LDA run on Pd3P2S8 (P-3m1, No. 164), sheet, 1 monolayer finished: IP = 6.43 eV
PBE run on W2NbReS8, sheet finished: IP = 5.80 eV
PBEsol run on InGaAlAs3 (100) (Imm2, No. 44), film thickness 6.2 Å finished: IP = 5.00 eV
r2SCAN run on Ge2PBr (Pmn21), sheet, 2 layers finished: IP = 5.68 eV
LDA run on BiSb3Te6 (Pm), sheet, 1 layer finished: IP = 5.25 eV
LDA run on HfSTe, sheet, under +2% of biaxial strain in its plane (remark: doubtful) finished: IP = 5.04 eV
LDA run on P2Se3 (P21/c, No. 14), sheet, 1 monolayer finished: IP = 5.35 eV
LDA run on Janus SnSSe (P3m1, No. 156), sheet, 2L (remark: doubtful) finished: IP = 6.01 eV